Simulation summary

Q: What does DFT-PBE give for rhombohedral Al2Hf5C3 (R-3m, rhombohedral) ((0001) plane strained biaxially by -1.2%)?
A: The total energy per atom referenced to zero strain is 5.241 meV per atom and the mean in-plane normal stress in the tension-positive convention is -4.458 GPa.

Q: What does DFT-PBE give for GaAlP2 (R3m) (+2% biaxial strain in the (11-20) plane)?
A: The directionally averaged hole effective mass (harmonic mean) is 0.273 m_0, the total energy per atom referenced to zero strain is 8.599 meV per atom and the mean in-plane normal stress in the tension-positive convention is 3.306 GPa.

Q: What does DFT-PBEsol give for orthorhombic InSc2N3 (Immm, orthorhombic) ((001) plane strained biaxially by -2.4%)?
A: The volume is 11 Å^3/atom.

Q: What does DFT (LDA) give for trigonal As4NI (P3m1, trigonal)?
A: The volume is 20 Å^3/atom.

Task: estimate the SevenNet-0 (machine-learned potential) result for monoclinic Co2HfGeSi4 (Pm, monoclinic).
Answer: B0 123 GPa

Q: What does DFT-PBEsol give for tetragonal In5RhCe (P4/mmm, tetragonal) ((001) plane strained biaxially by -2.4%)?
A: The total magnetic moment per atom is 0.1 Bohr magnetons per atom.

Q: What does PBE+U give for rhombohedral IrMnCa3O6 (R-3c, rhombohedral)?
A: The E_f is -2.5 eV atom⁻¹.

Q: What does MACE-MPA-0 (machine-learned potential) give for orthorhombic HfGe2WO8 (Cmm2, orthorhombic)?
A: The B0 is 186 GPa.

Q: What does DFT-PBEsol give for B1 PbS?
A: The computed minimum direct band gap is 0.199 eV.
Experimentally, PbS (Fm-3m) has a smallest direct gap of 0.41 eV (rocksalt, 300 K, direct).

Task: estimate the DFT-r2SCAN result for trigonal Mo2WZr3N6 (P3m1, trigonal).
Answer: volume 11 Å^3/atom

Task: estimate the MS2 result for trigonal Ga4Te3S (P3m1, trigonal) (remark: doubtful).
Answer: effective mass of electrons 0.18 m_0

Q: What does DFT-PBE give for monoclinic Ni3PdGe4 (Pm, monoclinic) (-2.4% uniaxial deformation along [100])?
A: The largest Ni–ligand distance in the first coordination shell is 2.921 Å and the mean lateral strain ε_lat is 0.915 %.

Q: What does GFN1-xTB (tight binding) give for lonsdaleite Si?
A: The C44 is 34.66 GPa.

Q: What does DFT (LDA) give for monoclinic PtVS4 (P2/m, monoclinic) (remark: doubtful: it includes the strain energy of another functional's geometry)?
A: The E_f is -0.7 eV atom⁻¹.

Q: What does DFT-PBEsol give for orthorhombic NbScBa2O6 (Pmm2, orthorhombic)?
A: The volume is 14 Å^3/atom.

Task: estimate the SevenNet-l3i5 (machine-learned potential) result for tetragonal NiCo2Cu3 (P4/mmm, tetragonal).
Answer: lowest zone-center optical phonon frequency (negative if imaginary) 98.60 cm⁻¹